Computed values

Within r2SCAN+rVV10, a single O atom on a freestanding h-BN monolayer with one N vacancy (the relaxed defect's two sides differ, and one is called the upper, where it lands from below) is found to have a theoretical Γ–Γ electronic gap with 71 membrane atoms per supercell of 1.71 eV. one H2O molecule on free-standing monolayer h-BN with a triangular nine-atom hole (six B and three N) whose 9 rim atoms each carry one H (in its well within the opening) was studied in HSE06-D3(BJ) on r2SCAN+rVV10 geometries, where its theoretical Γ–Γ electronic gap with 96 membrane atoms per supercell equals 5.23 eV. Within HSE06-D3(BJ) on r2SCAN+rVV10 geometries, one Ar atom on defective freestanding ML 1H-MoS₂ (single S vacancy in the top plane) (in its physisorption well on the upper side) is found to have a theoretical Γ–Γ electronic gap with 80 membrane atoms per supercell of 1.72 eV. Within r2SCAN+rVV10, one H2O molecule on free-standing pristine monolayer InSe (at the maximum of the minimum-energy path through the sheet) (remark: bonds of the sheet break open) is found to have a theoretical Γ–Γ electronic gap with 64 membrane atoms per supercell of 1.79 eV.